{"formula": "K2NiC25N(PF6)F4", "sg": "P1", "xc": "r²SCAN+rVV10", "energy relative to competing phases [meV/atom]": 89}
{"formula": "Sc2Co3Ni5", "sg": "P3m1", "xc": "r²SCAN", "ΔEf [eV/atom]": -0.3}
{"formula": "CoZn2In", "sg": "P21", "xc": "r²SCAN", "V/N [A^3/atom]": 16}
{"formula": "BeAlBON2", "sg": "R3m", "xc": "HSE", "calculated energy band gap [eV]": 6.7}
{"formula": "TbH3", "sg": "Pmmn", "xc": "r²SCAN", "remark": "4f levels left out", "calculated minimum direct energy gap [eV]": 1.47}
{"formula": "hexagonal MnNiGa", "sg": "P63/mmc", "case": "(10-12) surface", "xc": "r²SCAN", "electron work function [eV]": 4.5}
{"formula": "Na4MoO4", "sg": "Cmcm", "xc": "r²SCAN", "density [g/cm^3]": 3.26, "energy relative to competing phases [meV/atom]": 97, "cohesive energy (E_coh) [eV/atom]": 4.10}
{"formula": "Ir2AsO5", "sg": "Pnma", "xc": "r²SCAN", "density [g/cm^3]": 9.74, "energy relative to competing phases [meV/atom]": 124, "cohesive energy (E_coh) [eV/atom]": 4.81, "DOS at the Fermi level [per eV per atom]": 0.18}
{"formula": "BaTe2O7", "sg": "Cmcm", "xc": "r²SCAN", "density [g/cm^3]": 6.26, "energy relative to competing phases [meV/atom]": 14, "cohesive energy (E_coh) [eV/atom]": 4.19}
{"formula": "CaY2OTe3", "sg": "Imm2", "xc": "r²SCAN+rVV10", "V/N [A^3/atom]": 32}
{"formula": "GeSi2P4", "sg": "P-1", "xc": "r²SCAN+rVV10", "V/N [A^3/atom]": 17}
{"formula": "Li2Au5Al", "sg": "Pbam", "case": "(041) surface", "xc": "r²SCAN", "surface energy γ [J m-2]": 0.9}